Computed values

r2SCAN meta-GGA gives Co3Ge (Pm-3m, no. 221) a calculated density of 8.92 g/cm3 and a density of states at the Fermi energy of 0.69 per eV per atom.
r2SCAN meta-GGA gives wurtzite-stannite Cu2HgS4Si a formation energy from the elements of -0.49 eV/atom.
DD-r²SCANH with spin-orbit coupling predicts that Mg2TaN3 (C2/m) has a smallest vertical gap relative to the band gap E_g, both from DD-r2SCANH of 0.43 eV.
r2SCAN meta-GGA predicts that Co2GeHf (Fm-3m, no. 225) has a shear modulus G of 81 GPa and a Young modulus of 213 GPa.